First-principles data

dimerized Si(100) slab (2×1 reconstruction, one terminal H per dimer atom), band of the bend of SiH bonded to three Si (6 modes per cell) at the reacting site before the step Si-H* + Hf(NEtMe)4 → Si-Hf(NEtMe)3* + HNEtMe, 1.2 nm² surface cell
functional: r2SCAN+rVV10
harmonic band position averaged over modes with intensities as weights: 618 cm-1
harmonic vibrational frequency upon H-to-D isotopic substitution: 458 cm-1

amorphous InGaZnO4, Ga atom (bonded to 4 O; 3.30 Å from the defect) at interstitial H (charge -1; as H on metal; nearest metals Zn at 1.8 Å, In at 1.8 Å, In at 2.6 Å, In at 3.2 Å and Ga at 3.3 Å)
functional: LAK on r2SCAN geometries
remark: such values missed their lab check; a learned potential made the glass; usually not the lowest form at this charge; includes a lasting rearrangement of the glass
C_Q (e²qQ/h) of ⁷¹Ga: 22.0 MHz

NF3 on 2×1-reconstructed Si0.5Ge0.5(100) with both atoms of each dimer capped by one H, coverage 0.82 per nm², reacted: split into NF2 (on Ge) and F (on Si), 1 F-N bond opened
functional: rev-vdW-DF2//r2SCAN+rVV10
remark: not checked against measurements; one random arrangement of the alloy; other products may be lower
reactive adsorption energy relative to the gas-phase molecule (negative = exothermic): -2.78 eV

HCl adsorbed on bare amorphous HfO2, coverage 0.84 per nm², reacted: split into Cl (on Hf) and H (on O), 1 Cl-H bond opened
functional: RPBE-D3//r2SCAN+rVV10
remark: not checked against measurements; one small patch, and a learned potential made the glass; other products may be lower
reactive adsorption energy relative to the gas-phase molecule (negative = exothermic): -2.21 eV

the reaction C2* → 2 C* on Si-terminated TiSi(210) (axes b < c < a)
functional: harmonic transition-state theory on r2SCAN+rVV10//rev-vdW-DF2
remark: the same calculation in rev-vdW-DF2 missed its lab check on barriers; the surface itself rearranges; only an estimate, as no saddle converged
lg(k_fwd/s⁻¹) at 200 °C: -4.9
lg(k_fwd/s⁻¹) at 300 °C: -1.7
lg(k_fwd/s⁻¹) at 400 °C: 0.6
log10(k_rev/s⁻¹) at 300 °C, per site at unit coverages: 7.2

amorphous In-Ga-Zn-O (In:Ga:Zn = 1:1:2), O atom (neighbours Ga at 1.80 Å (which has 4 O), In at 2.12 Å (4 O), Zn at 2.17 Å (4 O), Zn at 2.32 Å (4 O); 2.92 Å from the defect) at an O vacancy (charge +1; the missing O was bonded to 1 In and 2 Zn; nearest metals Zn at 2.0 Å, Zn at 2.3 Å, In at 2.3 Å, Ga at 3.3 Å and Ga at 3.5 Å)
functional: LAK on r2SCAN geometries
remark: a learned potential made the glass; it may ionize in a larger cell; this form is never the stable one in HSE06
spin-up minus spin-down s-electron count in the atomic PAW sphere: 0.006 electrons
p-orbital spin population in the atom's PAW sphere: 0.050 electrons

the gas-phase dissociative ionization e⁻ + Au(CO) → Au + CO⁺ + 2 e⁻
functional: CCSD(T)//ωB97X-D3(BJ)
remark: not checked against measurements
Eth (thermochemical, 0 K): 14.54 eV

reaction Rh(acac)3* → Rh(acac)2* + acac* on Rh(111) precovered with 3.8 NH per nm², 1.57 nm² cell, acac: acetylacetonate
functional: r2SCAN+rVV10//rev-vdW-DF2
remark: the same calculation in rev-vdW-DF2 missed its lab check on clean surfaces' barriers; the energy of spin polarization is rev-vdW-DF2's; any barrier to entering the layer is left out; only an estimate, as no saddle converged; the slab's lower magnetic state isn't used
apparent activation energy relative to the gas-phase reactant: -0.77 eV

nitrided SiO2 on Si(001), Si dangling bond (backed by three Si, a model of the Pb1 centre) with added F near the interface, 0.6 Å into the Si from interface 2
functional: r2SCAN
remark: one site in one model; the site was built around H, so may be tight; a lower structure may be missing; not checked against measurements
binding energy referenced to interstitial fluorine 8.7 Å inside the silicon (positive when bound, Fermi level at the silicon valence band edge): 2.73 eV
energy released on capture of an interstitial F atom from 8.7 Å inside the Si with the Fermi level midway between the VBM and CBM of Si: 3.11 eV
fluorine binding energy relative to its interstitial position 8.7 Å into the silicon (Fermi energy at the conduction-band minimum of Si, positive if favourable): 2.99 eV

slab model of the tetragonal Hf0.5Zr0.5O2 (001) surface (P42/nmc, free-standing, 6 cation layers), 1×2 periodicity, adsorbate-free, plane-by-plane Hf/Zr alternation, hkl relative to a 3.6 × 3.6 × 5.2 Å cell
functional: r2SCAN+rVV10
remark: not checked against measurements; it may have no barrier to the lower form; only metastable; the k-mesh can miss a band edge
electron affinity from the bulk CBM, averaged over both surfaces: 3.41 eV

Si–N bond cleavage by H3PO4 at Si(OH)2-NH in the Si(OH)2NH(SiH2NH)3 ring (silicon nitride cluster model) in aqueous solution, 1 M etchant, 3 more waters treated explicitly, associative channel
functional: ωB97M-V/SMD//B3LYP-D4
remark: this method missed its lab check; the change with temperature is unreliable; ωB97M-V's Si-N barriers are far below those from measured etch rates
Δ‡G at 80 °C (greatest increase from the reactants or any preceding local minimum): 50.5 kJ/mol
log10 of the Eyring rate constant per bond (s⁻¹) at 80 °C and 1 M etchant: 5.4
Δ‡G at 160 °C (greatest increase from the reactants or any preceding local minimum): 68.2 kJ/mol
log10 of the Eyring rate constant per bond (s⁻¹) at 160 °C and 1 M etchant: 4.7

gaseous CoCl2(py), name: dichloro(pyridine)cobalt
functional: ωB97M-V//ωB97X-D3(BJ)
remark: an electronic state is unsure
Co 3d character of the orbital vacated on vertical ionization: 92 %
Cl 3p character of the orbital vacated on vertical ionization: 6 %
rms radius of the orbital vacated by ionization without geometry relaxation: 1.0 angstrom

amorphous SiO2 with 4.1 OH per 100 Å² of surface, reaction O-H* + RuO4 → O-RuO3(OH)* at a full inhibitor layer of methanesulfonic acid (bound by MeSO3H + OH* → CH3SO3* + H2O; 3.4 per nm²), surface cell area 1.45 nm²
functional: optB88-vdW//r2SCAN+rVV10
remark: not checked against measurements; one patch of a glass that a learned potential made; the slab has a lower form
ETS relative to the separated reactants: 1.36 eV
energy barrier with respect to the adsorbed state: 1.95 eV
ETS(inhibited) − ETS(uninhibited), each at its best site: 0.83 eV
ΔEr for forming the adsorbed products from the non-interacting reactants: 1.29 eV

unimolecular decomposition of RuH2(CO)(g) to RuH(CO)(g) and H(g)
functional: B2GP-PLYP-D3(BJ)//ωB97X-D3(BJ)
remark: not checked against measurements
bond dissociation energy D_0: 2.88 eV

bare (111)-oriented copper surface, surface Cu atom (bonded to 9 Cu, and to As of the adsorbate; 0.1 Å above the adsorbate-free surface's top heavy atom) beside intact adsorbed AsH3, adsorbate coverage of 1.14 per nm²
functional: PBEsol ΔSCF on r2SCAN+rVV10 geometries
remark: its lab check passed, but had no case like this
BE(Cu 2p3/2) relative to the Fermi edge with single-line experimental calibration: 932.98 eV
Cu 2p3/2 core-level shift with respect to the substrate line: 0.17 eV

an adlayer of atomic H on Si-terminated hexagonal MoSi2(10-11), 1.07 nm² cell
functional: r2SCAN+rVV10//rev-vdW-DF2
remark: not checked against measurements; lies above a mixture of thinner and denser layers in rev-vdW-DF2
average formation energy per adsorbed species at 9.4 per square nanometre, relative to H2 in the gas phase: -0.32 eV

amorphous In-Ga-Zn-O (In:Ga:Zn = 3:1:1), In atom (bonded to 6 O at 2.07 to 2.41 Å), sample 3, generated by quenching, no defect introduced
functional: r2SCAN
remark: such values missed their lab check, which had only other elements; a learned potential made the glass; the sign means little, as η is near 1
¹¹⁵In quadrupole coupling C_Q (eQV_zz/h): -198 MHz
asymmetry parameter of the nuclear quadrupole interaction: 1

adsorbed layer of atomic fluorine on TiSi2(131) (C54 phase, Si/Ti-terminated, cell axes a < b < c), supercell area of 1.11 nm²
functional: rev-vdW-DF2
remark: not checked against measurements; the surface itself rearranges; at best metastable in rev-vdW-DF2; may be far too high, as forms that rebuild the surface were set aside
average formation energy per adsorbed species at 18.1 per square nanometre, relative to F2 in the gas phase: -3.58 eV

hydrogen interstitial defect in a-Ga-Zn-O, Ga/Zn = 5/1, structure 4, 174 atoms per cell, EF = EC, μ = ½E(H2)
functional: HSE06 (relaxed in HSE06)
remark: a learned potential made the glass; the activation energy is too high, to judge by measurements
sum of the lowest formation energy and the long-range migration barrier, charge +1: 1.23 eV

AlMe3 adsorbed on bare θ-TaN(0001), ending in Ta, coverage 1.12 per nm², intact
functional: r2SCAN+rVV10
remark: the surface is metastable, as it has a lower form; at best metastable, as a reacted form is lower in r2SCAN+rVV10; some Bader basins are ill defined
net QTAIM charge of the adsorbate: -0.57 e

Si0.75Ge0.25 (001) surface, 2×1 reconstruction, no adsorbates, reaction SiH4(g) → SiH3* + H* (dissociative adsorption) at the two atoms of one dimer (bare Si and bare Si), 2.41 nm² supercell
functional: HSE06-D3(BJ)//r2SCAN+rVV10
remark: not checked against measurements; one random arrangement of the alloy
adsorption energy before reaction (negative if bound): -0.54 eV
energy change on going from the separated reactants to the product: -2.27 eV

aqueous-phase Si–H hydrolysis of Si(OH)F2-H by H2O, in neat water with 3 additional explicit waters, associative route
functional: PBE0-D3(BJ)/SMD//B3LYP-D4
remark: this method missed its lab check
Gibbs free energy of association of the separated reactants into the reactant complex at 25 °C: 10.9 kJ/mol
activation free energy from the separated reactants to the first transition state (Si–O bond formation) at 25 °C: 24.4 kJ/mol
G(adduct intermediate) − G(separated reactants) at 25 °C: 20.2 kJ/mol
G_rel of TS2 (Si-H scission, 3 H transfers, T = 25 °C, isolated reactants as zero): 67.7 kJ/mol
ΔGPC relative to isolated reactants (T = 25 °C): -77.5 kJ/mol

gaseous TiI2, name: titanium diiodide
functional: CCSD(T)//ωB97X-D3(BJ)
remark: not checked against measurements
IE_ad: 7.79 eV

a CuInP2S6-type monolayer of CuInP2S6, at -4% biaxial strain, in a form with no polar shift, on the polar form's lattice
functional: LDA
remark: not checked against measurements
relative energy with respect to the polar structure: 57.18 meV per 10-atom cell